Calculated properties

rev-vdW-DF2 gives Ta2V3 (space group Fmmm, #69) (at 12 GPa) a density of states N(E) averaged over approximately EF ± 0.2 eV of 1.292 states/eV per atom. GGA-PBEsol gives FeCo3Pd2 (space group P2/m) a softest optical mode frequency at q = 0 (negative if unstable) of 77.28 1/cm. HSE06 hybrid DFT predicts that KAg2PTe4 (space group I-42m, #121) has a V/N of 33 Å^3/atom. BEEF-vdW gives Cu2In4SbPSe4 (space group C222, #21) a V/N of 28 Å^3/atom. GGA-PBEsol gives Ba2As (space group Fm-3m, #225) a density of states N(E) averaged over approximately EF ± 0.2 eV of 0.818 states/eV per atom, an average Fermi velocity of 3.437 10⁵ m/s, a Drude plasma energy ħω_p averaged over directions of 2.718 eV and a ρ × λ (directional average) of 25.74 10⁻¹⁶ Ω m². r2SCAN meta-GGA predicts that Ge5Sn (space group P-3m1, #164) has a V/N of 25 Å^3/atom. HSE06 hybrid DFT predicts that YTiCu (space group P4/nmm, #129) has a V/N of 20 Å^3/atom. HSE06 hybrid DFT predicts that InSeO3F (space group P21/m, #11) has a computed Eg of 4.4 eV.